Formula & Symmetry & Theory & Result \\
\hline
LaAg$_{4}$Zn & F$\bar{4}$3m & r²SCAN & mean Bader charge on lanthanum atoms 1.53 e; mean Bader charge on silver atoms -0.34 e; mean Bader charge on zinc atoms -0.15 e \\
C$_{12}$H$_{12}$N$_{4}$ & C2/c & r²SCAN+rVV10 shifted to the HSE06 gap & index of refraction at 589 nm for light polarized 9° from the c-axis 1.84; index of refraction for b-polarized light (589 nm) 2.41; refractive index at 589 nm for light polarized almost perpendicular to the bc plane 3.38 \\
Zr5Pt & Cm & r²SCAN & reflectance at 450 nm 57 %; reflectance at 550 nm 58 %; reflectance at 633 nm 58 %; reflectance at 650 nm 59 % \\
Sn2TeSe6 & C2/m & r²SCAN+rVV10 & elastic stiffness C46 11.2 GPa \\
BaSr$_{2}$Ga & Cmcm & r²SCAN & nearest-neighbour bond length d(Sr–Ga) 3.23 angstrom; nearest-neighbour bond length d(Ba–Ga) 3.39 angstrom \\
NdPmO$_{2}$S & P3m1 & r²SCAN & electron DOS mass m$_{de}$ 1.0 m0; effective density of states for electrons at T = 300 K 2.7e+19 per cm³; energy distance from the lowest conduction band to the next 2.08 eV; hole effective mass 1.3 m0; density of states effective mass of holes 2.8 m0; valence-band effective DOS at 300 K 1.2e+20 per cm³ \\
K$_{2}$BaS$_{12}$O$_{12}$ & P2/c & r²SCAN & E(VB) − E(VB−1) 0.00 eV \\
Mg$_{3}$Zn$_{2}$Ga & P4/mmm & r²SCAN & atomic volume 17.8 Å^3/atom \\